Calculated properties

When Bi4YS7 (Cm) is calculated with r²SCAN+rVV10, the plasma frequency is 2.79 eV, the r.m.s. Fermi speed is 5.93 ×10⁵ m/s, the ρλ is 38.4 ×10⁻¹⁶ Ω m², the plasma frequency along the direction where it is lowest is 0.55 eV, the Drude plasma energy (maximum over directions) is 3.63 eV and the product of bulk resistivity and mean free path (ρ0λ) along the optimal axis is 23.0 ×10⁻¹⁶ Ω m².